Compound, Symmetry, Case, Functional, Result
Ta₂TiVFe₂, C2/m, -, r2SCAN+rVV10, volume 14 Å³ per atom
3R delafossite YCuO₂, -, "Hf on the Cu site (Hf_Cu), 1 of 7 replaced", r2SCAN+rVV10, substitution energy -0.6 eV
Zr2Ti3Si4, P21/c, "Ge substituting for Si (next to 1 Si, 5 Ti and 3 Zr), 1 in 16", DFT-r2SCAN, density of states within about 0.4 eV of the Fermi level 0.583 states/eV per atom
alpha-thorium tetrachloride, -, "(001) surface plane, film 12.8 angstroms in thickness", DFT-HSE06, surface energy 0.2 J/m²